First-principles data

monoclinic ordered Mg2SnS1.5Se1.5 [Cm] was studied in DFT (PBEsol), where its bulk modulus equals 62 GPa.

Within SevenNet-0 (machine-learned potential), tetragonal Co4Zn3Sn [I4/mmm] is found to have a bulk modulus of 161 GPa.

trigonal Sc3Au2Cu [P-3m1] was studied in r2SCAN meta-GGA, where its bulk modulus equals 108 GPa.

Within r2SCAN meta-GGA, cubic titanium dioxide (TiO2) [Fd-3m] is found to have a bulk modulus of 99 GPa. When TiO2 (phase not stated) is measured, the bulk modulus is 214 GPa.

tetragonal Mg4In3Sn [P4/mmm] was studied in PET-OMat-S (machine-learned potential), where its bulk modulus equals 42 GPa.

Within PET-OMat-S+D3(BJ) (machine-learned potential), trigonal In3Se2S [P3m1] is found to have a bulk modulus of 25 GPa.

Within DFT (PBEsol), tetragonal Sc5P4S [I4/mmm] is found to have a bulk modulus of 105 GPa.

Within vdW-DF2, TaNbAs2 [Imm2] is found to have a bulk modulus of 135 GPa.

Within PET-OMat-S (machine-learned potential), TiScO3 [Pm-3m] is found to have a bulk modulus of 192 GPa.

tetragonal Ti2CrIr2NiGa2 [P-4m2] was studied in DFT-LDA, where its bulk modulus equals 232 GPa.

orthorhombic ordered Rb0.5Na0.5Mg0.5Cd0.5Bi [Pmm2] was studied in MACE-MPA-0 (machine-learned potential), where its bulk modulus equals 17 GPa.

cubic Pt7In [Fm-3m] was studied in DFT (PBEsol), where its bulk modulus equals 259 GPa.

Within HSE06 hybrid DFT, TiCrN [P4/nmm] is found to have a bulk modulus of 293 GPa.

Within r2SCAN meta-GGA, tetragonal Ru2CuAl3 [P4/mmm] is found to have a bulk modulus of 185 GPa.

trigonal Pb6Se5Te [P-3m1] was studied in PET-OMAD-S (machine-learned potential), where its bulk modulus equals 46 GPa.

Within r2SCAN meta-GGA, IrRh6Cd [P4/mmm] is found to have a bulk modulus of 247 GPa.